double perovskite CrFeLa2O6 [#14]
functional: r²SCAN+U
energy above hull: 9 meV/atom
density: 6.65 g/cm³

TlAlP2O7 [P21/c]
functional: DFT (r2SCAN)
mean Bader charge (Tl): 0.85 e
mean Bader charge (Al): 2.63 e
mean Bader charge (P): 3.90 e
mean Bader charge (O): -1.61 e